Calculated properties

r2SCAN predicts that CoGe2Ir [Pmn21] (+2% strain applied along the [010] axis) has a lowest q = 0 optical phonon frequency ν_opt (minus sign if imaginary) of 84.12 cm-1.
HSE06 gives AgCuBi [F-43m] a theoretical band gap Eg of 0.00 eV.
MACE-MPA-0 (machine-learned potential) predicts that BaBi2ZrO6 [R-3] has a lowest q = 0 optical phonon frequency ν_opt (minus sign if imaginary) of 49.39 cm-1.
HSE06 gives CuNiRhTi [Pmmm] (lattice fixed to that of HfRhNiCu) a lowest q = 0 optical phonon frequency ν_opt (minus sign if imaginary) of 84.08 cm-1.
r2SCAN predicts that NbTe2 [R3m] has an average DOS within approximately ±0.2 eV of the Fermi level of 0.927 states/eV per atom and a mean Fermi velocity ⟨vF⟩ of 2.609 10⁵ m/s.
AM05 predicts that Br2CsK [R-3m] (3 GPa) has an average volume per atom of 36.4 Å³ per atom.
r2SCAN+SOC predicts that SSc4Se3Te2 [C2] has an average volume per atom of 26.6 Å³ per atom.
PBEsol predicts that TaWGe2 [Pm] (remark: without LO-TO splitting) has an ω_max(Γ) of 269 cm-1.
PET-MAD-S 1.6+D3(BJ) (machine-learned potential) predicts that InGa2Al3Sb6 [P3m1] (-1% biaxial strain in the (11-20) plane) has a strain energy per atom of 1.914 meV per atom and a mean in-plane stress (negative in compression) of -1.032 GPa.
optB88-vdW gives Ir7Rh2 [P-31m] an average DOS within approximately ±0.2 eV of the Fermi level of 1.085 states/eV per atom.
r2SCAN gives I3Li2Tl [P-4m2] (4 GPa) an average volume per atom of 29.5 Å³ per atom.
M05 gives Al2InP3 [Imm2] ((001) biaxial strain, ε∥ = +2.4%, ε⊥ = 0) a theoretical band gap Eg of 3.21 eV.
PBEsol gives Cd5PbSe6 [R3] a B0 of 43 GPa.
HSEsol predicts that AuLi5O2Te [P4/mmm] has a theoretical Eg^dir of 1.804 eV.
r2SCAN+rVV10 predicts that Al2CuRu [Cmme] has a theoretical band gap Eg of 0.00 eV.
PBEsol predicts that ZnY [Pm-3m] (on the lattice of MgY) has a theoretical band gap Eg of 0.00 eV. In the lab, unstrained ZnY (Pm-3m) shows a band gap of 0 eV (a metal, no gap).